crystal, space group, case, functional, result
cubic antiperovskite Ba3SnN, -, "Sn-site Ge, on 1 of 8 sublattice sites", DFT-r2SCAN, a-axis lattice constant 5.524 Å; average bond length at the dopant site (12 nearest neighbors) 3.874 Å; change in cell volume per atom -0.541 %
BaLa2Co, R3m, -, DFT-PBEsol, θ_D^el 127.8 K